Calculated properties

Within derived from AMSET without the carriers' screening of phonons (r2SCAN's bands fitted to HSE06's, with spin-orbit coupling), and from the phonons' Boltzmann equation (r2SCAN), Au$_{3}$NbTe$_{4}$ in P$\bar{4}$3m, no. 215 (temperature: 300) is found to have a peak dimensionless figure of merit for electron carriers at 300 K with the calculated phonon thermal conductivity κ$_{ph}$ of 0.45.